A Hf atom (bonded to 6 O at 1.95 to 2.20 Å; bonded to the added O; 3.9 Å into the amorphous HfO2 from the electrode's outer plane) at interstitial O (4.3 Å into the amorphous HfO2 from the electrode's outer plane) in a stack of TiN(001)/a-HfO₂/TiN(001) MIM structure with 5.2 added oxygen atoms per nm² was studied in r²SCAN ΔSCF (remark: atoms' shifts narrowly missed their lab check; one small model of the interface; the stack has a lower, rebuilt form; includes a wider rearrangement of the stack; atoms move off their sites; the frozen core made Hf's shifts 21% too large in test molecules), where its change in the same atom's Hf 4f binding energy on introducing the defect equals -0.19 eV.

Within r2SCAN meta-GGA, an O atom (bonded to 2 Ga and 1 Zn; 3.78 Å from the defect) at interstitial H (charge -1; as a hydroxyl; nearest metals Zn at 2.4 Å, Ga at 2.4 Å, Ga at 2.9 Å, Ga at 3.1 Å and Ga at 3.6 Å) in amorphous gallium zinc oxide with an atomic Ga:Zn ratio of 5:1 (remark: not checked against measurements; a learned potential made the glass; metals trap two of the electrons, and in HSE06 such forms are almost never as stable as charge +1; includes a lasting rearrangement of the glass; without the cell's charged background, about 0.2 eV higher per unit of positive charge; with the core hole its sign may differ) is found to have a ΔEB(O 1s, initial state) with respect to the pristine-film O average of -0.17 eV and a defect-induced initial-state shift in the O 1s binding energy of the same atom of -0.03 eV.

Within r²SCAN + Landauer transport, the bcc Mo(110)/2-atomic-layer hcp Ru(0001)/bcc Mo(110) sandwich (lowest layer named first, shared in-plane supercell holding 14:15:14 surface cells, peak strain 1.8%, angle between close-packed rows across the lower interface 11°, across the upper 11°) (remark: this method missed its lab check on sharp joins of pure metals; an idealized interface; a layer is distorted or partly rebuilt) is found to have an area-specific resistance of 1.12 fΩ m², a mean electron reflectivity of 56.8 % and an areal Landauer conductance of 0.5056 ×10¹⁵ S/m².

the gas-phase ligand exchange ScCp3 + Al(CH3)3 → Sc(CH3)Cp2 + Al(CH3)2Cp was studied in ωB97M-V//ωB97X-D3(BJ) (remark: not checked against measurements), where its ΔHr(T = 298 K) equals 50.8 kJ/mol, its Gibbs free energy of reaction at 100 °C and 1 bar equals 34.9 kJ/mol, its Gibbs free energy of reaction at 200 °C and 1 bar equals 31.0 kJ/mol, its Gibbs free energy of reaction at 300 °C and 1 bar equals 27.3 kJ/mol and its Gibbs free energy of reaction at 400 °C and 1 bar equals 23.5 kJ/mol.

Within r²SCAN-D4//ωB97X-D3(BJ), the gas-phase dissociative ionization e⁻ + Mg(NHMe)2 → Mg(NHMe)⁺ + NHMe + 2 e⁻ (remark: not checked against measurements) is found to have a thermochemical onset at 0 K of 9.98 eV.

Within r²SCAN-D4/SMD//B3LYP-D4 with no outer waters, the aqueous conversion of [GeCl(H2O)2]⁺ (trigonal pyramidal, singlet) to [GeCl(H2O)4]⁺ (square pyramidal, singlet) (liquid water as the balancing species) (remark: not checked against measurements) is found to have a standard Gibbs energy change (ΔG°, 25 °C) of 19.2 kJ/mol.

Within r²SCAN+rVV10//rev-vdW-DF2, HfN adsorbed on Hf/N-terminated HfN(100) (remark: the same calculation in rev-vdW-DF2 missed its lab check; the program warned about an electronic state) is found to have a formation energy referenced to solid Hf and gas-phase NH₃ and H₂ of 0.37 eV.

the reaction CH₂FCHF₂⁺(g) → CH₂FCF₂⁺(g) + H(g) (parent molecule: 1,1,2-trifluoroethane) was studied in ωB97M-V//ωB97X-D3(BJ) (remark: not checked against measurements), where its energy of dissociation at 0 K equals 1.12 eV.

Within LAK on r²SCAN geometries, an In atom (neighbours O at 2.05, 2.07, 2.10, 2.28 and 2.48 Å; nearest metal Zn at 3.26 Å; 3.89 Å from the defect) at an O vacancy (charge +1; the missing O was bonded to 1 Ga and 3 Zn; nearest metals Zn at 1.8 Å, Zn at 1.9 Å, Zn at 2.6 Å, Ga at 3.0 Å and In at 3.4 Å) in amorphous-phase InGaZnO₄ (remark: a learned potential made the glass; this form is never the stable one in HSE06) is found to have a site-projected s spin magnetisation (PAW sphere) of 0.001 electrons, a p-projected spin density integrated over the atomic PAW sphere of -0.001 electrons and a d contribution to the atomic spin moment inside the PAW sphere of 0.000 electrons.

Within r²SCAN on HSE06 geometries, Si-site C (C_Si) in β-trisilicon tetranitride (charge +1, spin 1/2, about Cs symmetry, nucleus: C with 3 N at 1.37 to 1.40 Å, part of the defect, 2.51 Å from the atom with the most spin) (remark: in a test radical the isotropic part was over 25% off the all-electron value) is found to have a ¹³C Fermi contact term a of 0.31 MHz and a b(¹³C) (where A∥ = a + 2b) of 0.78 MHz.

Within harmonic transition-state theory on optB88-vdW//rev-vdW-DF2, the reaction Hf(N(CH3)2)2* → Hf(N(CH3)2)* + N(CH3)2* on Si-terminated HfSi(210) (axes b < c < a) (remark: the same calculation in rev-vdW-DF2 missed its lab check on barriers; the saddle has no imaginary mode on a rigid slab) is found to have a log10(k1/s⁻¹), forward step, T = 200 °C of -1.9, a log10(k1/s⁻¹), forward step, T = 300 °C of 0.8, a log10(k1/s⁻¹), forward step, T = 400 °C of 2.7 and a log10 of the reverse rate constant in s⁻¹ at 300 °C, per site at unit coverages of 9.5.

tetragonal TaPd intermetallic in No. 129 (DFT-r2SCAN optimised crystal structure) was studied in LAK, where its ⟨vF⟩ equals 6.24 ×10⁵ m/s.